Simulation summary

[r2SCAN] Cl-modified a-HfO2 (O → 2 Cl, 0.8 per nm²), initially bare, recoil ejection of Cl from the surface, outward normal impulse on the chlorine atom, bound to the surface via 2 hafnium neighbors and recessed 0.44 Å from the highest atom, 1.19 nm² simulation cell at 0 K (remark: not checked against measurements; a learned potential made the glass): frozen-atom removal energy (to take neutral Cl far away with every atom frozen) = 5.77 eV
[PBEsol on r²SCAN geometries] pristine Mo(100) after an uptake of 10.1 S atoms nm⁻², recoil ejection of Mo from the surface, θ = 0° kick along the outward normal to Mo, anchored by 9 Mo-Mo and 4 Mo-S bonds, 1.56 Å below the highest atom, 0.79 nm² cell, 0 K (remark: the same calculation in r2SCAN missed its lab check on differences between elements' cohesive energies): frozen-atom removal energy (to take neutral Mo far away with every atom frozen) = 9.06 eV